First-principles data

Crystal; Case; Functional; Remark; Result
Ga2O3 (amorphous); "Ga atom (neighbours O at 1.82, 1.97, 2.06 and 2.09 Å; H at 1.57 Å; nearest metal Ga at 3.12 Å; 1.57 Å from the defect) at an O vacancy holding one H (charge -1; as H on metal; the missing O was bonded to 3 Ga; nearest metals Ga at 1.4 Å, Ga at 1.7 Å, Ga at 2.1 Å, Ga at 3.1 Å and Ga at 3.5 Å)"; r2SCAN meta-GGA; "not checked against measurements; a learned potential made the glass; metals trap two of the electrons; without the cell's charged background, about 0.2 eV higher per unit of positive charge; with the core hole its sign may differ"; "initial-state chemical shift of the Ga 1s binding energy from its mean in the defect-free film -0.41 eV; Ga 1s binding energy shift in the initial-state approximation, relative to the same atom without the defect -0.13 eV"
Ga-Zn-O in the amorphous phase (Ga:Zn at. ratio 2:1); "Ga atom (neighbours O at 1.87, 1.90, 1.90, 1.94 and 2.03 Å; nearest metal Ga at 2.88 Å), quenched structure 8, no defects"; r2SCAN meta-GGA; "not checked against measurements; a learned potential made the glass"; initial-state chemical shift of the Ga 1s binding energy from its mean in the defect-free film -0.28 eV
Ga-Zn-O in the amorphous phase (Ga:Zn at. ratio 5:1); "Ga atom (with a share of the trapped electrons; neighbours O at 1.85, 1.88 and 1.90 Å; nearest metal Ga at 2.45 Å; 1.61 Å from the defect) at an O vacancy (charge 0; the missing O was bonded to 2 Ga and 1 Zn; nearest metals Ga at 1.6 Å, Ga at 1.6 Å, Zn at 2.3 Å, Ga at 2.9 Å and Ga at 3.2 Å)"; r2SCAN meta-GGA; "not checked against measurements; a learned potential made the glass; with the core hole its sign may differ"; "initial-state chemical shift of the Ga 1s binding energy from its mean in the defect-free film -0.15 eV; Ga 1s binding energy shift in the initial-state approximation, relative to the same atom without the defect 0.22 eV"
amorphous In-Ga oxide (In:Ga = 1:5); "Ga atom (bonded to 4 O; 3.55 Å from the defect) at an O vacancy (charge +2; the missing O was bonded to 3 Ga; nearest metals Ga at 2.2 Å, Ga at 2.6 Å, Ga at 2.9 Å, Ga at 3.1 Å and Ga at 3.1 Å)"; r2SCAN meta-GGA; "not checked against measurements; a learned potential made the glass; without the cell's charged background, about 0.2 eV higher per unit of positive charge; with the core hole its sign may differ"; "initial-state chemical shift of the Ga 1s binding energy from its mean in the defect-free film 0.01 eV; Ga 1s binding energy shift in the initial-state approximation, relative to the same atom without the defect 0.04 eV"
amorphous Ga-Zn oxide (Ga:Zn = 1:1); "Ga atom (bonded to 5 O; 3.24 Å from the defect) at an O vacancy (charge 0; the missing O was bonded to 1 Ga and 3 Zn; nearest metals Zn at 1.6 Å, Zn at 1.6 Å, Zn at 1.9 Å, Ga at 2.2 Å and Ga at 3.2 Å)"; r2SCAN meta-GGA; "not checked against measurements; a learned potential made the glass; with the core hole its sign may differ"; "initial-state chemical shift of the Ga 1s binding energy from its mean in the defect-free film -0.14 eV; Ga 1s binding energy shift in the initial-state approximation, relative to the same atom without the defect -0.05 eV"